Computed values

* CoSiGe [F-43m]: HSEsol D(E) averaged from about 0.4 eV below to about 0.4 eV above E_F 0.249 states/eV per atom
* Sc4SnBiN2 [P-6m2]: LDA D(E) averaged from about 0.4 eV below to about 0.4 eV above E_F 0.442 states/eV per atom
* MnPt3 [P63/mmc]: PBEsol D(E) averaged from about 0.4 eV below to about 0.4 eV above E_F 1.016 states/eV per atom, spin polarisation of the electronic states near the Fermi level 29.66 %, maximum spin magnetic moment on a single atom 3.753 Bohr magnetons; vs experimental value: MnPt3 (Cu3Au type, Pm-3m): ordered moment = 3.64 μB (for Mn, ordered state)
* Ta2W2S3Se5 [Pm], neutral Se interstitial, 24-atom cell: TM (remark: doubtful: the cells may differ in a second way, such as a distortion that only some of them made, so their differences needn't come from the stated change) D(E) averaged from about 0.4 eV below to about 0.4 eV above E_F 0.322 states/eV per atom
* Zr2Al2Si2C5 [R-3m], B substituting for C (4-fold site), 1 in 15: r2SCAN+D3(BJ) D(E) averaged from about 0.4 eV below to about 0.4 eV above E_F 0.108 states/eV per atom
* PtAgCuAl₉ [P4mm], neutral C interstitial defect, 48-atom supercell: HSE03 D(E) averaged from about 0.4 eV below to about 0.4 eV above E_F 0.274 states/eV per atom
* La₈Sb₅Te [I-4]: r2SCAN+D3(BJ) D(E) averaged from about 0.4 eV below to about 0.4 eV above E_F 0.901 states/eV per atom
* Ta2W3S9Se [R3m], neutral S vacancy (site 5 of 9), 45-atom cell: rVV10 D(E) averaged from about 0.4 eV below to about 0.4 eV above E_F 0.266 states/eV per atom